{"formula": "CdIr2La2", "sg": "C2/c, #15", "xc": "HSE06, intrinsic part, bands filled at 300 K", "spin Hall conductivity (HSE06) [ħ/e S/cm]": 154, "SHC for spin along the spin-current direction (HSE06) [ħ/e S/cm]": 124}
{"formula": "full-Heusler TiFe2Si", "xc": "r2SCAN", "volumetric mass density [g cm⁻³]": 6.94, "energy relative to the most stable decomposition products [meV per atom]": -36, "atomization energy per atom [eV atom⁻¹]": 5.19}